Computed values

IrPS (space group P2<sub>1</sub>3, cubic), uniaxial strain ∥ [001]: +3.6% by DFT-PBEsol (remark: without LO-TO splitting) → ω<sub>max</sub>(Γ) 462 cm-1
WZnAl<sub>2</sub> (space group I-4m2, tetragonal), (001) in-plane biaxial strain of +2% by SOGGA → D(E) averaged from about 0.2 eV below to about 0.2 eV above E<sub>F</sub> 0.143 states/eV per atom, energy difference ΔE with respect to the unstrained lattice 12.51 meV/atom, mean in-plane stress σ<sub>∥</sub> (positive = tensile) 6.843 GPa